Computed values

Calculations on Ti₁₂Sn₃O₃₂C [#1] (NSP calculation) with r²SCANh yield a density of 4.78 g/cm³. With r²SCAN, we obtain for double perovskite RuLa₂NaO₆ a density of 6.20 g/cm³, an E_hull (compound itself excluded from the hull) of -39 meV/atom and a cohesive energy of 5.87 eV/atom. Calculations on Pd2MnSn [Fm-3m] with r²SCAN yield a density of 9.84 g/cm³, an E_hull (compound itself excluded from the hull) of -5 meV/atom, a cohesive energy of 4.20 eV/atom and a DOS at the Fermi level of 0.38 per eV per atom. With r²SCAN+rVV10, we obtain for LaScSi3 [Cmcm] a density of 4.43 g/cm³, an E_hull (compound itself excluded from the hull) of 52 meV/atom, a cohesive energy of 5.32 eV/atom and a DOS at the Fermi level of 0.40 per eV per atom. Calculations on MoMg₃O₆ [#146] with r²SCAN+rVV10 yield a density of 4.24 g/cm³, an E_hull (compound itself excluded from the hull) of 43 meV/atom and a cohesive energy of 5.54 eV/atom. When PbZr2C (P63/mmc) is measured, the density is 9.2 g/cm³ (M2AX (211 MAX phase), theoretical density from lattice parameters). Calculations on PbZr₂C MAX phase with r²SCAN yield a density of 8.92 g/cm³, an E_hull (compound itself excluded from the hull) of -37 meV/atom, a cohesive energy of 6.24 eV/atom and a DOS at the Fermi level of 0.41 per eV per atom. Experimentally, TiBa2O4 (P21/c) has a density of 5.3 g/cm³ (pycnometric). Calculations on monoclinic TiBa₂O₄ with r²SCAN yield a density of 5.16 g/cm³, an E_hull (compound itself excluded from the hull) of -21 meV/atom and a cohesive energy of 6.16 eV/atom. Calculations on SrS3 [Pc] with r²SCAN yield a density of 3.03 g/cm³, an E_hull (compound itself excluded from the hull) of 30 meV/atom and a cohesive energy of 3.85 eV/atom. With r²SCAN, we obtain for ordered CuTe₀.₇₅Se₀.₂₅ [#31] a density of 6.31 g/cm³, an E_hull (compound itself excluded from the hull) of 44 meV/atom, a cohesive energy of 3.19 eV/atom and a DOS at the Fermi level of 0.66 per eV per atom. Calculations on Pt7Ag [Fm-3m] with r²SCAN yield a density of 19.84 g/cm³, an E_hull (compound itself excluded from the hull) of 6 meV/atom, a cohesive energy of 5.34 eV/atom and a DOS at the Fermi level of 1.24 per eV per atom. With r²SCAN, we obtain for Ce4Rh4Si3 [C2/c] a density of 8.05 g/cm³, an E_hull (compound itself excluded from the hull) of -16 meV/atom, a cohesive energy of 5.69 eV/atom and a DOS at the Fermi level of 0.87 per eV per atom. With r²SCAN, we obtain for RuBa₂O₃ [#71] a density of 6.67 g/cm³, an E_hull (compound itself excluded from the hull) of 87 meV/atom and a cohesive energy of 5.32 eV/atom. Calculations on Al₂SrTe₂Se₂ [#66] with r²SCAN+rVV10 yield a density of 4.37 g/cm³, an E_hull (compound itself excluded from the hull) of 27 meV/atom and a cohesive energy of 4.04 eV/atom. Calculations on LaPdSn [P-62m] with r²SCAN yield a density of 8.38 g/cm³, an E_hull (compound itself excluded from the hull) of -45 meV/atom, a cohesive energy of 4.75 eV/atom and a DOS at the Fermi level of 0.24 per eV per atom. With r²SCAN, we obtain for NiTi₄Sb₂ [#140] a density of 6.33 g/cm³, an E_hull (compound itself excluded from the hull) of 41 meV/atom, a cohesive energy of 4.59 eV/atom and a DOS at the Fermi level of 0.51 per eV per atom. With HSEsol, we obtain for Sn₇NiGe₁₆O₄₈ [#5] a density of 5.07 g/cm³ and an E_hull (compound itself excluded from the hull) of 125 meV/atom.